Relaxed structures from a DFT study of these cases:
- a Ga vacancy with added 2 H near the interface of Al2SiO5 on GaN(0001)
- a Ga vacancy near the interface of Al2SiO5 on GaN(0001)

They can include metastable forms and reference structures, such as a clean host or a free molecule. Learned potentials proposed many of the starting structures, and made any amorphous part.

A periodic cell (Al30Ga74H6N75O76Si15, charge +1), relaxed in r2SCAN:
276
Lattice="11.4785 0 0 -0.4415 11.47 0 0.5053 -0.5656 23.5528" pbc="T T T"
N 3.595 0.92 0.026
N 7.248 8.607 0.035
N 1.005 10.133 0.037
N 0.475 1.662 0.057
N 2.703 3.96 0.082
N 8.084 5.554 0.074
N 10.293 7.845 0.059
N 9.392 10.873 0.072
Ga 8.467 0.725 0.489
Ga 5.392 1.492 0.49
Ga 7.579 3.733 0.539
Ga 3.644 7.534 0.522
Ga 5.858 9.835 0.548
Ga 10.693 3.002 0.639
Ga 4.513 4.514 0.573
Ga 1.424 5.292 0.62
Ga 9.887 6.004 0.6
Ga 6.706 6.83 0.612
Ga 2.828 10.55 0.582
Ga 2.25 2.188 0.68
Ga 0.596 8.33 0.65
Ga 8.948 9.081 0.71
Ga -0.32 11.377 0.711
N 8.482 0.686 2.476
N 5.405 1.443 2.475
N 7.608 3.738 2.51
N 3.626 7.559 2.526
N 5.858 9.882 2.519
N 2.302 2.186 2.608
N 10.7 2.977 2.59
N 4.517 4.497 2.551
N 1.436 5.291 2.576
N 9.839 6.038 2.563
N 6.735 6.811 2.578
N 0.576 8.329 2.588
N 8.964 9.1 2.63
N 2.769 10.613 2.551
N -0.332 11.374 2.632
Ga 5.844 3.224 3.149
Ga 6.726 0.187 3.161
Ga 3.655 0.92 3.19
Ga 0.538 1.697 3.243
Ga 8.921 2.466 3.166
Ga 2.755 3.99 3.182
Ga 11.153 4.763 3.207
Ga 8.061 5.521 3.164
Ga 4.956 6.288 3.154
Ga 1.898 7.055 3.226
Ga 10.288 7.813 3.224
Ga 7.172 8.6 3.185
Ga 4.095 9.336 3.167
Ga 1.018 10.111 3.233
Ga 9.363 10.898 3.216
N 6.73 0.187 5.127
N 8.931 2.466 5.127
N 5.841 3.232 5.113
N 2.746 3.983 5.145
N 8.062 5.524 5.126
N 4.961 6.29 5.128
N 7.175 8.607 5.141
N 4.087 9.35 5.134
N 3.64 0.927 5.153
N 0.545 1.693 5.192
N 11.153 4.757 5.157
N 1.881 7.055 5.175
N 10.285 7.829 5.176
N 1.002 10.116 5.185
N 9.377 10.895 5.165
Ga 4.512 4.507 5.732
Ga 6.731 6.811 5.712
Ga 11.586 -0.092 5.826
Ga 8.493 0.693 5.788
Ga 5.399 1.456 5.773
Ga 2.316 2.202 5.806
Ga 10.694 2.976 5.784
Ga 7.604 3.739 5.755
Ga 1.439 5.269 5.795
Ga 9.831 6.037 5.769
Ga 3.66 7.564 5.808
Ga 0.575 8.338 5.832
Ga 8.944 9.107 5.784
Ga 5.84 9.873 5.78
Ga 2.769 10.613 5.822
N 8.505 0.69 7.74
N 5.386 1.471 7.723
N 10.7 2.976 7.737
N 7.601 3.737 7.713
N 4.466 4.432 7.69
N 1.436 5.27 7.745
N 9.839 6.038 7.714
N 6.817 6.851 7.662
N 3.577 7.633 7.715
N 8.958 9.106 7.739
N 5.836 9.879 7.736
N 11.58 -0.102 7.792
N 2.303 2.19 7.777
N 0.581 8.35 7.788
N 2.76 10.615 7.786
H 5.884 6.654 8.024
H 4.609 5.373 8.058
Ga 6.722 0.205 8.344
Ga 8.077 5.516 8.312
Ga 3.65 0.92 8.418
Ga 0.523 1.689 8.398
Ga 8.941 2.474 8.377
Ga 5.839 3.241 8.379
Ga 2.715 3.981 8.411
Ga 11.155 4.757 8.365
Ga 1.922 7.036 8.421
Ga 10.283 7.818 8.369
Ga 7.186 8.634 8.362
Ga 4.092 9.309 8.447
Ga 9.364 10.876 8.427
Ga 1.006 10.132 8.48
N 8.071 5.55 10.228
N 6.71 0.231 10.265
N 8.941 2.498 10.336
N 5.806 3.265 10.313
N 11.164 4.756 10.315
N 1.892 7.052 10.347
N 10.303 7.812 10.302
N 7.15 8.582 10.289
N 3.636 0.914 10.384
N 0.495 1.69 10.358
N 2.727 3.996 10.367
N 4.071 9.305 10.391
N 9.308 10.861 10.404
N 4.92 6.266 10.547
N 0.979 10.171 10.492
Ga 6.712 6.79 10.849
Ga 5.399 1.464 10.947
Ga 2.278 2.195 10.897
Ga 7.588 3.8 10.858
Ga 9.828 6.041 10.865
Ga 5.842 9.89 10.902
Ga 8.436 0.719 10.967
Ga 10.694 3.006 10.986
Ga 1.427 5.299 10.984
Ga 0.574 8.326 10.959
Ga 8.911 9.026 11.01
Ga 11.484 -0.065 11.058
Ga 4.482 4.495 11.064
Ga 2.815 10.593 11.128
Ga 3.631 7.543 11.155
H 9.03 8.667 12.489
O 6.011 10.364 12.605
O 7.544 3.844 12.705
O 9.782 5.671 12.706
O 6.861 6.457 12.659
O 8.341 1.094 12.833
O 5.444 1.818 12.802
O 2.22 2.075 12.753
O 0.918 8.179 12.764
O 11.077 0.37 12.906
O 11.093 3.156 12.888
O 4.119 4.142 12.931
O 1.181 5.45 12.881
O 3.301 10.422 12.891
O 3.543 7.135 12.951
Al 7.099 2.265 13.416
Al 0.604 1.773 13.526
Al 11.128 4.829 13.504
Al 8.178 5.426 13.513
Al 3.851 2.23 13.615
Al 2.139 6.646 13.833
Al 9.494 0.183 13.888
O 8.125 10.093 14.016
Si 6.436 10.089 14.099
Si 0.531 8.822 14.195
Al 6.314 7.053 14.269
O 1.319 10.205 14.443
Si 2.862 10.784 14.386
Si 4.264 4.746 14.462
O 10.473 8.887 14.494
O 3.449 0.882 14.649
O 8.097 7.032 14.607
O 5.92 8.659 14.62
O 5.559 5.584 14.812
O 8.755 4.476 14.878
Al 8.815 8.635 14.856
O 7.103 2.408 15.085
O 2.947 5.507 15.123
O 1.136 7.543 15.097
O 6.461 -0.27 15.161
O 0.776 1.734 15.199
O 4.082 3.239 15.153
O 11.189 5.244 15.277
O 9.719 0.753 15.467
O 3.542 10.269 15.849
Si 9.756 4.754 16.039
O 8.596 9.209 16.432
Al 0.082 6.758 16.452
Al 1.056 0.827 16.58
Si 6.667 2.444 16.581
Al 5.602 -0.369 16.655
Al 3.621 2.405 16.774
O 5.301 1.526 16.852
O 10.098 3.371 16.869
O 0.747 10.579 16.88
Al 9.489 1.37 17.012
O 1.769 3.513 16.987
Al 2.772 5.048 16.99
O 9.68 6.119 16.955
O 6.604 3.901 17.22
O 2.681 0.979 17.309
O 1.453 6.187 17.431
O 11.14 8.153 17.419
Al 2.646 10.638 17.398
O 7.773 1.613 17.527
Al 11.709 3.244 17.717
O 3.885 6.619 17.699
O 6.7 6.795 17.73
O 4.006 3.894 17.765
Si 8.13 9.703 17.843
O 6.519 10.137 17.76
O 11.3 1.393 17.888
Si 0.378 9.428 17.982
O 9.36 -0.281 18.23
Al 8.42 6.744 18.232
O 2.014 9.062 18.2
O 4.2 10.812 18.22
Si 5.314 6.909 18.528
Al 2.405 7.335 18.452
Al 5.564 4.09 18.598
O 8.425 8.451 18.843
O 11.313 4.108 19.175
Al 5.434 10.075 19.221
O 11.236 10.199 19.223
Al 10.74 0.151 19.256
O 8.815 5.314 19.273
O 4.959 8.31 19.294
Al 7.538 1.726 19.382
O 9.16 2.544 19.453
O 6.203 2.822 19.64
O 5.386 5.592 19.554
Si 9.751 4.095 19.667
O 7.092 0.079 19.958
O 2.072 6.964 20.056
O 10.681 0.9 20.907
O 5.356 10.028 21.087
O 1.753 -0.372 21.3
O 7.662 1.963 21.347
O 1.418 2.563 21.3
O 10.113 3.817 21.297
O 2.336 4.72 21.302
O 9.398 7.298 21.295
O 6.365 7.493 21.341
O 8.051 9.862 21.343
O 4.614 2.597 21.417
O 0.242 8.645 21.449
O 2.939 9.045 21.359
Al 9.435 2.141 21.533
Si 6.242 2.927 21.508
O 6.701 4.471 21.504
Al 5.678 5.871 21.494
O 0.29 6.019 21.469
Si 2.427 6.347 21.493
O 4.06 6.675 21.507
Al 4.618 8.432 21.507
Si 6.762 10.807 21.474
Al 0.463 4.226 21.551
Al 7.941 8.141 21.678
Al 0.833 0.987 21.751
Al 3.053 3.196 21.784
Si 1.529 9.59 21.809
Si 10.884 7.313 21.851
H 4.052 0.355 22.558
H 8.553 5.001 22.606
H 9.902 10.232 22.605
N 7.187 -0.342 23.253
N 9.472 1.932 23.43
N 6.32 2.69 23.42
N 2.322 6.517 23.369
N 11.7 4.165 23.506
N 5.486 5.713 23.529
N 4.64 8.735 23.487

A periodic cell (Al30Ga74H6N75O76Si15, charge +1), relaxed in r2SCAN:
276
Lattice="11.4785 0 0 -0.4415 11.47 0 0.5053 -0.5656 23.5528" pbc="T T T"
N 3.593 0.927 0.027
N 7.245 8.615 0.034
N 1.002 10.14 0.036
N 0.474 1.669 0.057
N 2.7 3.967 0.077
N 8.081 5.56 0.072
N 10.29 7.851 0.057
N 9.389 10.88 0.073
Ga 8.464 0.731 0.491
Ga 5.389 1.5 0.491
Ga 7.576 3.739 0.538
Ga 3.642 7.539 0.519
Ga 5.855 9.842 0.546
Ga 10.691 3.01 0.637
Ga 4.51 4.521 0.568
Ga 1.419 5.298 0.615
Ga 9.886 6.009 0.595
Ga 6.704 6.836 0.61
Ga 0.592 8.336 0.647
Ga 2.825 10.557 0.58
Ga 2.248 2.196 0.68
Ga 8.946 9.088 0.708
Ga -0.322 11.384 0.711
N 8.479 0.693 2.478
N 5.402 1.453 2.478
N 7.605 3.744 2.508
N 4.514 4.503 2.543
N 3.622 7.566 2.522
N 5.854 9.89 2.518
N 2.3 2.194 2.609
N 10.697 2.983 2.588
N 1.432 5.297 2.569
N 9.838 6.044 2.558
N 6.732 6.818 2.575
N 0.571 8.337 2.584
N 8.96 9.107 2.629
N 2.766 10.622 2.551
N -0.335 11.382 2.633
Ga 4.953 6.292 3.149
Ga 6.722 0.195 3.161
Ga 3.652 0.928 3.191
Ga 0.536 1.705 3.244
Ga 8.918 2.472 3.165
Ga 5.84 3.237 3.151
Ga 2.754 4.001 3.183
Ga 11.151 4.77 3.204
Ga 8.06 5.528 3.158
Ga 1.891 7.06 3.219
Ga 10.284 7.819 3.22
Ga 7.168 8.607 3.181
Ga 4.091 9.342 3.162
Ga 1.014 10.117 3.231
Ga 9.36 10.904 3.216
N 6.725 0.196 5.13
N 8.928 2.471 5.126
N 5.841 3.243 5.113
N 2.745 3.995 5.14
N 8.062 5.528 5.119
N 4.955 6.299 5.117
N 7.169 8.615 5.137
N 4.082 9.356 5.129
N 3.639 0.935 5.157
N 0.546 1.7 5.193
N 11.148 4.762 5.154
N 1.872 7.06 5.165
N 10.277 7.835 5.173
N 0.999 10.123 5.184
N 9.374 10.9 5.166
Ga 6.729 6.814 5.698
Ga 11.583 -0.084 5.825
Ga 8.49 0.699 5.788
Ga 5.396 1.473 5.778
Ga 2.317 2.219 5.81
Ga 10.692 2.982 5.783
Ga 7.603 3.745 5.758
Ga 4.507 4.524 5.782
Ga 1.435 5.273 5.79
Ga 9.828 6.042 5.767
Ga 3.648 7.566 5.798
Ga 0.568 8.342 5.825
Ga 8.937 9.111 5.785
Ga 5.834 9.879 5.778
Ga 2.765 10.62 5.818
N 6.797 6.834 7.649
N 8.504 0.692 7.74
N 5.389 1.482 7.728
N 10.698 2.978 7.736
N 7.607 3.737 7.715
N 4.477 4.428 7.684
N 1.433 5.272 7.742
N 9.837 6.039 7.713
N 3.566 7.639 7.694
N 8.937 9.101 7.742
N 5.83 9.886 7.736
N 11.575 -0.097 7.792
N 2.303 2.199 7.782
N 0.57 8.357 7.782
N 2.758 10.619 7.786
H 5.854 6.54 7.913
Ga 6.727 0.21 8.349
Ga 8.075 5.518 8.309
Ga 3.652 0.933 8.417
Ga 0.523 1.698 8.399
Ga 8.941 2.476 8.378
Ga 5.829 3.291 8.38
Ga 2.769 4.023 8.4
Ga 11.157 4.758 8.364
Ga 1.913 7.04 8.405
Ga 10.275 7.82 8.364
Ga 7.163 8.612 8.364
Ga 4.092 9.307 8.444
Ga 9.358 10.871 8.428
Ga 1 10.135 8.477
H 4.74 6.213 9.5
N 8.064 5.551 10.229
N 6.711 0.229 10.267
N 8.944 2.495 10.337
N 5.811 3.27 10.322
N 11.162 4.758 10.313
N 1.891 7.055 10.339
N 10.295 7.814 10.296
N 7.134 8.569 10.294
N 3.638 0.918 10.383
N 0.495 1.692 10.359
N 2.733 4.006 10.372
N 4.068 9.299 10.392
N 9.305 10.857 10.405
N 4.904 6.257 10.508
N 0.977 10.172 10.486
Ga 5.402 1.465 10.946
Ga 2.277 2.203 10.892
Ga 7.595 3.797 10.865
Ga 9.827 6.042 10.863
Ga 6.723 6.784 10.893
Ga 0.566 8.326 10.948
Ga 5.838 9.889 10.907
Ga 8.438 0.717 10.972
Ga 10.695 3.008 10.988
Ga 1.424 5.301 10.982
Ga 8.904 9.022 11.01
Ga 11.483 -0.063 11.058
Ga 4.479 4.466 11.098
Ga 2.808 10.598 11.125
Ga 3.592 7.562 11.184
H 9.004 8.65 12.486
O 6.016 10.365 12.608
O 7.563 3.836 12.708
O 9.784 5.676 12.703
O 6.83 6.41 12.676
O 8.347 1.088 12.836
O 5.448 1.821 12.801
O 2.228 2.086 12.751
O 0.919 8.186 12.75
O 11.084 0.372 12.907
O 11.095 3.158 12.887
O 4.141 4.154 12.947
O 1.18 5.45 12.882
O 3.303 10.41 12.884
O 3.546 7.108 12.95
Al 7.107 2.262 13.417
Al 0.611 1.778 13.524
Al 11.126 4.831 13.505
Al 8.184 5.434 13.518
Al 3.857 2.227 13.621
Al 2.147 6.631 13.843
Al 9.502 0.181 13.893
O 8.134 10.092 14.02
Si 6.446 10.086 14.101
Si 0.535 8.818 14.186
Al 6.338 7.045 14.287
O 1.325 10.199 14.442
Si 2.867 10.775 14.382
Si 4.277 4.748 14.484
O 10.479 8.888 14.489
O 3.454 0.873 14.639
O 8.114 7.033 14.621
O 5.929 8.655 14.616
O 8.768 4.473 14.876
O 5.562 5.592 14.852
Al 8.823 8.631 14.864
O 7.104 2.41 15.085
O 2.949 5.5 15.132
O 1.14 7.539 15.088
O 6.468 -0.272 15.161
O 0.788 1.742 15.197
O 4.086 3.234 15.159
O 11.195 5.247 15.279
O 9.728 0.761 15.468
O 3.549 10.266 15.846
Si 9.762 4.757 16.042
Al 0.084 6.761 16.45
O 8.609 9.226 16.434
Al 1.063 0.838 16.581
Si 6.672 2.446 16.582
Al 5.607 -0.371 16.654
Al 3.632 2.408 16.784
O 5.308 1.527 16.854
O 10.103 3.376 16.878
O 0.751 10.59 16.877
Al 9.494 1.373 17.015
O 1.769 3.517 17.003
Al 2.771 5.051 17.001
O 9.688 6.12 16.961
O 6.61 3.903 17.221
O 2.689 0.984 17.307
O 1.453 6.193 17.433
O 11.144 8.161 17.409
Al 2.65 10.642 17.393
O 7.778 1.616 17.527
Al 11.709 3.25 17.732
O 3.885 6.623 17.703
O 6.701 6.8 17.73
O 4.012 3.898 17.768
Si 8.135 9.709 17.844
O 6.523 10.14 17.76
O 11.305 1.398 17.892
Si 0.38 9.436 17.975
O 9.361 -0.273 18.236
Al 8.422 6.749 18.231
O 2.015 9.068 18.196
O 4.203 10.814 18.217
Si 5.315 6.914 18.528
Al 2.405 7.342 18.453
Al 5.572 4.096 18.599
O 8.427 8.456 18.844
O 11.313 4.113 19.193
Al 5.436 10.08 19.221
O 11.238 10.201 19.218
Al 10.744 0.155 19.259
O 8.812 5.318 19.274
O 4.96 8.316 19.294
Al 7.54 1.728 19.381
O 9.16 2.549 19.455
O 6.205 2.825 19.64
O 5.389 5.598 19.555
Si 9.745 4.099 19.673
O 7.089 0.082 19.956
O 2.07 6.973 20.057
O 10.68 0.905 20.909
O 5.355 10.034 21.087
O 1.751 -0.366 21.298
O 7.66 1.963 21.347
O 1.417 2.568 21.296
O 10.103 3.823 21.302
O 2.333 4.726 21.297
O 9.395 7.305 21.293
O 6.363 7.499 21.341
O 8.049 9.87 21.343
O 4.612 2.604 21.413
O 0.239 8.652 21.448
O 2.937 9.051 21.359
Al 9.433 2.144 21.535
Si 6.241 2.931 21.505
Al 0.458 4.232 21.541
O 6.7 4.475 21.502
Al 5.678 5.876 21.492
O 0.286 6.025 21.465
Si 2.425 6.353 21.492
O 4.058 6.68 21.505
Al 4.616 8.438 21.505
Si 6.76 10.814 21.474
Al 7.939 8.149 21.677
Al 0.832 0.993 21.752
Al 3.051 3.203 21.78
Si 10.881 7.319 21.849
Si 1.527 9.597 21.808
H 4.049 0.363 22.558
H 8.55 5.006 22.604
H 9.9 10.24 22.606
N 7.184 -0.335 23.254
N 9.469 1.937 23.432
N 6.318 2.696 23.418
N 2.319 6.524 23.366
N 11.697 4.171 23.499
N 5.483 5.72 23.526
N 4.637 8.741 23.487

A periodic cell (Al30Ga74H6N75O76Si15, charge +1), relaxed in r2SCAN:
276
Lattice="11.4785 0 0 -0.4415 11.47 0 0.5053 -0.5656 23.5528" pbc="T T T"
N 3.591 0.927 0.024
N 7.242 8.618 0.038
N 1.001 10.142 0.032
N 0.472 1.669 0.051
N 2.7 3.967 0.075
N 8.077 5.561 0.066
N 10.285 7.854 0.05
N 9.385 10.881 0.07
Ga 8.456 0.73 0.488
Ga 5.387 1.496 0.49
Ga 7.574 3.74 0.536
Ga 3.646 7.539 0.526
Ga 10.686 3.007 0.636
Ga 4.512 4.521 0.564
Ga 1.42 5.299 0.614
Ga 9.88 6.012 0.593
Ga 6.702 6.837 0.612
Ga 0.589 8.338 0.641
Ga 5.853 9.846 0.554
Ga 2.823 10.561 0.585
Ga 2.248 2.196 0.678
Ga 8.943 9.09 0.711
Ga -0.325 11.386 0.708
N 8.473 0.699 2.477
N 5.402 1.456 2.477
N 7.604 3.752 2.505
N 4.517 4.508 2.538
N 3.623 7.573 2.523
N 5.852 9.896 2.524
N 2.301 2.196 2.605
N 10.693 2.987 2.585
N 1.431 5.305 2.565
N 9.832 6.051 2.553
N 6.731 6.825 2.573
N 0.571 8.344 2.579
N 8.955 9.114 2.631
N 2.768 10.629 2.553
N -0.337 11.389 2.629
Ga 5.84 3.241 3.149
Ga 4.952 6.298 3.148
Ga 6.719 0.201 3.169
Ga 3.654 0.936 3.197
Ga 0.536 1.713 3.239
Ga 8.913 2.479 3.166
Ga 2.754 4.006 3.17
Ga 11.146 4.777 3.195
Ga 8.055 5.536 3.16
Ga 1.892 7.069 3.216
Ga 10.281 7.826 3.212
Ga 7.163 8.612 3.189
Ga 4.09 9.349 3.17
Ga 1.015 10.127 3.225
Ga 9.357 10.914 3.213
N 6.723 0.203 5.142
N 8.925 2.483 5.131
N 5.846 3.25 5.11
N 2.743 4.003 5.121
N 11.14 4.774 5.144
N 8.056 5.542 5.122
N 4.954 6.308 5.111
N 7.163 8.622 5.149
N 4.086 9.364 5.141
N 3.646 0.947 5.167
N 0.548 1.716 5.189
N 1.876 7.072 5.164
N 10.275 7.844 5.163
N 1.006 10.141 5.178
N 9.373 10.916 5.165
Ga 6.717 6.819 5.715
Ga 11.587 -0.068 5.813
Ga 8.487 0.711 5.791
Ga 5.403 1.488 5.791
Ga 2.321 2.235 5.806
Ga 10.692 2.994 5.774
Ga 7.601 3.762 5.761
Ga 4.506 4.531 5.76
Ga 1.433 5.275 5.762
Ga 9.823 6.053 5.762
Ga 3.658 7.571 5.8
Ga 0.565 8.36 5.798
Ga 8.938 9.122 5.771
Ga 5.834 9.889 5.796
Ga 2.774 10.629 5.826
N 4.47 4.436 7.647
N 10.697 2.997 7.731
N 7.607 3.769 7.726
N 1.423 5.275 7.713
N 9.832 6.058 7.714
N 6.779 6.846 7.669
N 3.564 7.647 7.707
N 8.947 9.122 7.726
N 11.583 -0.072 7.782
N 8.498 0.712 7.755
N 5.404 1.505 7.757
N 2.307 2.229 7.781
N 0.563 8.386 7.752
N 5.831 9.9 7.769
N 2.778 10.63 7.802
H 5.843 6.572 7.988
Ga 11.154 4.776 8.348
Ga 8.068 5.552 8.324
Ga 1.879 7.049 8.309
Ga 10.28 7.843 8.341
Ga 7.181 8.621 8.348
Ga 6.724 0.229 8.367
Ga 3.652 0.962 8.403
Ga 0.531 1.724 8.384
Ga 8.94 2.506 8.364
Ga 5.816 3.345 8.376
Ga 2.782 4.062 8.388
Ga 9.368 10.892 8.402
Ga 4.095 9.294 8.483
Ga 1.007 10.159 8.45
N 6.729 0.299 10.343
N 8.954 2.547 10.331
N 5.791 3.392 10.331
N 11.175 4.787 10.309
N 8.076 5.603 10.26
N 1.805 7.046 10.252
N 10.335 7.838 10.275
N 7.201 8.617 10.272
N 3.644 0.986 10.377
N 0.514 1.735 10.35
N 2.768 4.076 10.373
N 4.116 9.391 10.428
N 9.331 10.897 10.38
H 2.787 7.229 10.454
N 0.999 10.214 10.472
Ga 5.933 9.964 10.836
Ga 8.497 0.777 10.945
Ga 5.387 1.583 10.925
Ga 2.292 2.272 10.887
Ga 7.593 3.843 10.859
Ga 9.852 6.077 10.863
N 4.907 6.519 10.932
Ga 0.584 8.383 10.94
Ga 11.502 -0.024 11.036
Ga 10.709 3.04 10.974
Ga 1.43 5.307 10.981
Ga 6.766 6.847 10.963
Ga 8.959 9.053 10.98
Ga 4.483 4.67 11.124
Ga 2.822 10.671 11.088
Ga 4.283 8.086 11.932
H 9.067 8.672 12.453
O 5.779 9.412 12.62
O 2.211 2.092 12.745
O 7.591 3.818 12.707
O 9.838 5.672 12.709
O 0.875 8.175 12.732
O 8.29 1.024 12.815
O 5.435 1.83 12.795
O 6.931 6.452 12.799
O 11.043 0.38 12.881
O 11.113 3.167 12.877
O 1.243 5.473 12.894
O 3.325 10.377 12.858
O 4.107 4.183 12.98
Al 7.101 2.249 13.406
O 3.535 7.376 13.375
Al 0.589 1.762 13.516
Al 11.187 4.829 13.498
Al 8.254 5.39 13.512
Al 3.835 2.224 13.615
Al 9.451 0.111 13.865
O 7.994 10.027 13.922
Al 2.123 6.629 13.967
Si 0.484 8.835 14.149
Si 6.34 9.829 14.116
O 10.43 9.059 14.389
O 1.317 10.19 14.392
Si 2.857 10.748 14.357
Si 4.258 4.712 14.531
Al 6.45 6.927 14.503
O 3.438 0.843 14.6
O 8.24 6.986 14.707
Al 8.824 8.646 14.835
O 8.739 4.426 14.894
O 5.568 5.501 14.923
O 5.817 11.089 14.935
O 6.035 8.51 14.975
O 7.113 2.32 15.078
O 0.998 7.535 15.094
O 0.751 1.704 15.19
O 4.061 3.19 15.174
O 2.927 5.458 15.191
O 11.198 5.185 15.277
O 9.667 0.688 15.442
O 3.504 10.215 15.82
Si 9.767 4.695 16.033
O 8.665 9.312 16.379
Al 11.515 6.719 16.496
Al 1.051 0.791 16.565
Si 6.666 2.401 16.57
Al 5.136 11.045 16.568
O 5.306 1.465 16.811
Al 3.623 2.367 16.796
O 10.095 3.305 16.851
O 0.729 10.54 16.852
Al 9.486 1.333 16.988
O 1.762 3.473 17.018
Al 2.754 5.009 17.043
O 9.708 6.053 16.971
O 6.583 3.859 17.197
O 2.678 0.936 17.286
O 1.438 6.17 17.441
O 11.101 8.129 17.439
Al 2.635 10.594 17.377
O 7.777 1.592 17.519
Al 11.695 3.198 17.725
O 3.871 6.579 17.712
O 6.701 6.739 17.667
O 6.522 10.16 17.669
O 4.003 3.851 17.789
Si 8.132 9.718 17.791
O 11.302 1.356 17.878
Si 0.358 9.406 17.973
O 9.353 -0.281 18.233
Al 8.412 6.715 18.217
O 1.994 9.034 18.187
O 4.199 10.769 18.165
Si 5.326 6.888 18.494
Al 2.397 7.316 18.459
Al 5.574 4.072 18.597
O 8.392 8.44 18.765
O 11.287 4.101 19.15
O 5.006 8.306 19.223
Al 5.451 10.07 19.173
O 11.232 10.188 19.213
Al 10.735 0.138 19.259
O 8.793 5.301 19.276
Al 7.537 1.705 19.371
O 9.149 2.535 19.456
O 5.412 5.586 19.537
O 6.205 2.801 19.631
Si 9.737 4.085 19.669
O 7.082 0.052 19.918
O 2.058 6.961 20.064
O 10.678 0.894 20.904
O 5.348 10.02 21.056
O 1.751 -0.371 21.29
O 7.649 1.923 21.339
O 1.411 2.569 21.293
O 10.106 3.806 21.292
O 2.328 4.728 21.304
O 9.386 7.325 21.277
O 6.361 7.5 21.338
O 8.043 9.868 21.326
O 4.607 2.601 21.405
O 0.242 8.645 21.444
O 2.936 9.039 21.354
Al 9.425 2.129 21.53
Si 6.239 2.916 21.506
O 6.703 4.459 21.49
Al 5.689 5.871 21.49
O 0.247 6.01 21.453
Si 2.444 6.353 21.495
O 4.07 6.679 21.484
Al 4.618 8.441 21.531
Si 6.748 10.806 21.456
Al 0.452 4.232 21.564
Al 0.833 0.99 21.747
Al 7.932 8.153 21.69
Al 3.048 3.202 21.78
Si 10.871 7.317 21.841
Si 1.527 9.592 21.805
H 4.049 0.362 22.555
H 8.544 5.005 22.598
H 9.895 10.24 22.604
N 7.175 -0.343 23.241
N 9.465 1.936 23.425
N 6.317 2.691 23.411
N 2.321 6.527 23.357
N 11.694 4.171 23.505
N 5.483 5.721 23.518
N 4.635 8.743 23.491
